Calculated properties

At the LDA (VWN) level, V2Ta3C5 (C2/m) shows a DOS near EF (about ±0.2 eV) of 0.483 states/eV per atom.
According to MACE-MPA-0 (machine-learned potential), Mo2TiNbN4 (Pmmm) has an E_f of -0.76 eV per atom.